crystal	system	functional	remark	result
monoclinic HfO₂(-111) bearing 2.3 terminal OH and 2.3 bridging OH per nm² (hydroxylated)	reaction O-H* + SiH(NMe2)3 → O-SiH(NMe2)2* + HNMe2 (first ligand exchange), computational cell spanning 1.31 nm^2	HSE06-D3(BJ)//r²SCAN+rVV10	not checked against measurements	ΔE_ads of the pre-reaction complex (negative when bound) -1.40 eV; E(separated products) − E(separated reactants) at the best site found -1.86 eV
Si(100)-(2×1), with one Cl on each dimer atom	etch step (*Ge)(*Si)(*SiCl)SiCl + Cl2(g) → (*Si)(*SiCl)SiCl2 + *GeCl (Cl2 breaking the Si-Ge back bond; Ge in place of one of the site's Si neighbours), 1.18 nm² cell	RPBE//r²SCAN+rVV10	not checked against measurements	ΔE_ads prior to reaction (< 0 when bound) 0.11 eV; ΔE (separated reactants → product) 0.12 eV
pristine GaAs(110) surface	reaction Ti(NMe2)4 → Ti(NMe2)3* + NMe2* (dissociative adsorption), 1.35 nm² simulation cell	RPBE//r²SCAN+rVV10	not checked against measurements	adsorption energy of the reactant before it reacts (negative values mean binding) 1.26 eV; reaction energy ΔE, separated reactants → product 1.30 eV
α-cristobalite SiO2(101) with 4.9 single silanols per nm²	reaction O-Sn(OMe)3* + NH3 → O-Sn(NH2)(OMe)2* + MeOH (co-reactant's ligand exchange; following O-H* + Sn(OMe)4 → O-Sn(OMe)3* + MeOH; the grafted Sn is bonded to one O and one OH of the surface), 1.63 nm² cell	HSE06-D3(BJ)//r²SCAN+rVV10	not checked against measurements	ΔE_ads of the pre-reaction complex (negative when bound) -1.08 eV; ΔE from infinitely separated reactants to infinitely separated products 0.29 eV; E(separated products) − E(separated reactants) at the best site found 0.03 eV; energy of reaction with all products still adsorbed, relative to the isolated reactants -0.54 eV; ΔE for desorption of the volatile product 0.83 eV
β-ZrF₄(100) + 1 ZrF₄ unit	ligand transfer F* + TiCl4 → Cl* + TiFCl3, which hands Cl to the added Zr atom (originally bonded to 6 F; already with 1 Cl in place of as many F), in-plane supercell area: 1.54 nm2	rev-vdW-DF2//r²SCAN+rVV10	not checked against measurements	ΔE_ads before reaction (negative if bound) -0.63 eV; ΔE_r from isolated reactants to desorbed products 0.09 eV; energy of the adsorbed products relative to the separated reactants, before desorption -0.60 eV; desorption energy of the gaseous reaction product 0.69 eV
non-crystalline Si₃N₄ with surface concentrations [NH₂] = 4.3 nm⁻² and [NH] = 4.3 nm⁻²	etch step (*N)2(*NH)Si(NH2) + HF(g) → (*N)2(*NH)SiF + NH3(g) (HF replacing NH2, with a neighbouring group of the surface as the proton's relay), initial d(Si-N) = 1.71, 1.71, 1.81, 1.85 Å at the reacting Si, 1.71 Å bond broken, cell area 1.16 nm²	RPBE//r²SCAN+rVV10	not checked against measurements; a proton is already shared or passed in the adsorbed state; one patch of a glass that a learned potential made; one site of one small amorphous model; the surface is metastable, as it has a lower form	ΔE_ads prior to reaction (< 0 when bound) -0.54 eV
Ge(100)-(2×1):H with one H per dimer atom	etch step (*Ge)2(*GeH)GeH + N2O(g) → (*Ge)2GeH-O-*GeH + N2(g) (N2O inserting O into the Ge-Ge dimer bond), lateral cell size: 1.28 nm²	r²SCAN+rVV10	not checked against measurements	ΔE_ads prior to reaction (< 0 when bound) -0.15 eV; relative energy of the separated products (separated reactants = 0) -2.86 eV; reaction energy ΔE_r (free reactants to adsorbed products, desorption excluded) -2.97 eV; energy required to desorb the volatile reaction product 0.10 eV
hydroxylated (111) surface of bixbyite-type In₂O₃, bearing 3.4 bridging OH groups per square nanometre	reaction O-H* + WF6 → O-WF5* + HF (first ligand exchange), 1.78 nm² simulation cell	ωB97M-V//r²SCAN+rVV10	not checked against measurements; other bonds change too	adsorption energy of the reactant before it reacts (negative values mean binding) -2.35 eV; reaction energy after desorption of the gaseous product, relative to the separated reactants -1.14 eV; E(adsorbed products) − E(separated reactants), before desorption -2.06 eV; energy cost of desorbing the gaseous product from the surface 0.93 eV
hydroxylated rutile SnO₂ (110) surface with terminal and bridging OH densities of 4.7 and 4.7 nm⁻² respectively	reaction O-H* + AlMe3 → O-AlMe2* + CH4 (first ligand exchange), 1.29 nm² simulation cell	HSE06-D3(BJ)//r²SCAN+rVV10	not checked against measurements; other bonds change too; sensitive to the slab's thickness	adsorption energy of the reactant before it reacts (negative values mean binding) -1.41 eV; reaction energy after desorption of the gaseous product, relative to the separated reactants -2.98 eV; E(adsorbed products) − E(separated reactants), before desorption -3.20 eV; energy cost of desorbing the gaseous product from the surface 0.22 eV
4H-SiC(000-1) surface with each topmost C atom terminated by one H atom	etch step (*Si)2CH2 + H(g) → (*Si)CH3 + *Si• (H• breaking the C-Si back bond, from the C side; once the site has reacted with 1 H2), lateral cell size: 0.98 nm²	r²SCAN+rVV10	not checked against measurements; on the hexagonally stacked one of this polytype's two terraces	ΔE_ads prior to reaction (< 0 when bound) -0.09 eV; ΔE (separated reactants → product) -1.67 eV
Si₀.₅Ge₀.₅(100)-(2×1), with one F on each dimer atom	etch step F2(g) → F (on a further Ge) + F (on its neighbour Si and the site's own Ge), with the surface's Si-Ge (the named bond) parted (the first reaction of F2 near the Ge-Si back bond of (*Si)2(*SiF)GeF), near the site: one Si atom starts bonded to Si at 2.35, Ge at 2.39, Ge at 2.40, Ge at 2.40 Å, 1.22 nm² cell	r²SCAN+rVV10	not checked against measurements; one random arrangement of the alloy	ΔE_ads before reaction (negative if bound) -0.28 eV; ΔE_rxn (separated reactants → product) -5.06 eV
H-terminated Ge(001)-(2×1)	reaction Ge2H6(g) + H* → GeH3* + GeH4(g) (exchange with a surface group; the molecule's Ge atom gives one of its own H atoms to the leaving group, and takes the surface's) at a surface Sn atom next to Ge, 2.56 nm² simulation cell	RPBE//r²SCAN+rVV10	not checked against measurements	adsorption energy of the reactant before it reacts (negative values mean binding) 0.34 eV; energy of the separated products relative to the separated reactants, at the best site found -0.27 eV
hydroxylated α-Al₂O₃(0001), with 15.3 bridging OH per nm²	reaction O-H* + AlHMe2 → O-AlMe2* + H2 (first ligand exchange), computational cell spanning 1.37 nm^2	HSE06-D3(BJ)//r²SCAN+rVV10	not checked against measurements	ΔE_ads of the pre-reaction complex (negative when bound) -1.95 eV; E(separated products) − E(separated reactants) at the best site found -2.45 eV
clean InP(110) slab	reaction Al(CH3)3(g) → Al(CH3)2* + CH3* (dissociative adsorption; Al(CH3)2 goes to the P atom and CH3 to the In atom) at two top atoms that face each other across a trough (bare In and bare P), computational cell spanning 1.47 nm^2	HSE06-D3(BJ)//r²SCAN+rVV10	not checked against measurements	ΔE_ads of the pre-reaction complex (negative when bound) -1.57 eV
pristine RuO₂(110) surface	reaction WF6 → WF5* + F* (dissociative adsorption), 1.18 nm² simulation cell	rev-vdW-DF2//r²SCAN+rVV10	not checked against measurements; its electronic state is in doubt; r2SCAN+rVV10's magnetism here may be an artefact	adsorption energy of the reactant before it reacts (negative values mean binding) -1.08 eV; reaction energy ΔE, separated reactants → product -1.54 eV; product energy referenced to the separated reactants, at the energetically preferred site found -1.88 eV
H-covered 2×2 InN(0001) with adsorbed N adatoms	reaction SiH4(g) + H* → SiH3* + H2(g) (exchange with a surface group; the molecule's Si atom gives one of its own H atoms to the leaving group, and takes the surface's) at a surface N adatom, 1.30 nm² simulation cell	r²SCAN+rVV10	not checked against measurements	adsorption energy of the reactant before it reacts (negative values mean binding) -0.33 eV; reaction energy after desorption of the gaseous product, relative to the separated reactants -0.40 eV; E(adsorbed products) − E(separated reactants), before desorption -0.46 eV; energy cost of desorbing the gaseous product from the surface 0.07 eV
(01-12) facet of InF₃	ligand transfer F* + SiCl4 → Cl* + SiFCl3, which hands Cl to a top In atom (originally bonded to 6 F; already with 2 Cl in place of as many F), in-plane supercell area: 1.17 nm2	ωB97M-V//r²SCAN+rVV10	not checked against measurements	ΔE_ads before reaction (negative if bound) -0.46 eV
hydroxylated (0001) surface of hexagonal La₂O₃ with 10.0 OH groups per nm²	reaction O-Zr(NMe2)3* + H2O → O-Zr(NMe2)2(OH)* + HNMe2 (co-reactant's ligand exchange; following O-H* + Zr(NMe2)4 → O-Zr(NMe2)3* + HNMe2; the grafted Zr is bonded to one O and two OH of the surface), 1.20 nm² simulation cell	RPBE//r²SCAN+rVV10	not checked against measurements	adsorption energy of the reactant before it reacts (negative values mean binding) -0.34 eV; reaction energy after desorption of the gaseous product, relative to the separated reactants -1.10 eV; E(adsorbed products) − E(separated reactants), before desorption -0.06 eV; energy cost of desorbing the gaseous product from the surface -1.04 eV
bare TiN(100)	reaction SiH2(NHtBu)2 → SiH2(NHtBu)* + NHtBu* (dissociative adsorption), 1.16 nm² cell	rev-vdW-DF2//r²SCAN+rVV10	not checked against measurements; its electronic state is in doubt	adsorption energy of the reactant before it reacts (negative values mean binding) -2.15 eV; reaction energy ΔE, separated reactants → product -1.01 eV; product energy referenced to the separated reactants, at the energetically preferred site found -1.11 eV
adsorbate-free AlN(10-10)	reaction NH3(g) → NH2* + H* (dissociative adsorption; NH2 goes to the Al atom and H to the N atom) at two top atoms that face each other across a trough (bare Al and bare N), 1.23 nm² simulation cell	r²SCAN+rVV10	not checked against measurements	adsorption energy of the reactant before it reacts (negative values mean binding) -1.95 eV; reaction energy ΔE, separated reactants → product -2.08 eV
fluorine-terminated (110) face of rutile TiO₂ with 5.2 bridging and 5.2 singly coordinated F per nm²	etch step *TiF + HF(g) → *TiF-F + H (on 1 O) (HF splitting its H-F bond), in-plane supercell area: 1.15 nm2	HSE06-D3(BJ)//r²SCAN+rVV10	not checked against measurements; sensitive to the slab's thickness; the surface is metastable, as it has a lower form	ΔE_ads before reaction (negative if bound) -0.24 eV; ΔE_rxn (separated reactants → product) 0.87 eV
diamond(111), with one H on each top C atom	etch step (*C)3CH + O(g) → (*C)3C• + OH(g) (O• taking H), 0.88 nm² cell	r²SCAN+rVV10	not checked against measurements; the gas has taken charge in one state, which semilocal DFT tends to put too low	ΔE_ads before reaction (negative if bound) -0.41 eV
bare zinc-blende ZnS(110)	etch step Br2(g) → Br (on 1 S) + Br (on 2 Zn) (Br2 breaking its Br-Br bond), in-plane supercell area: 1.22 nm2	r²SCAN+rVV10	not checked against measurements	ΔE_ads before reaction (negative if bound) -0.87 eV; ΔE_rxn (separated reactants → product) -0.47 eV
(010) surface of fluorinated β-Ga₂O₃, 11.6 F atoms/nm²	ligand transfer F* + AlCl(CH3)2 → Cl* + AlF(CH3)2, which hands Cl to a top Ga atom (originally bonded to 3 F and 2 O), in-plane supercell area: 1.37 nm2	ωB97M-V//r²SCAN+rVV10	not checked against measurements; the surface is metastable, as it has a lower form	ΔE_ads before reaction (negative if bound) -2.32 eV; energy of the adsorbed products relative to the separated reactants, before desorption -2.23 eV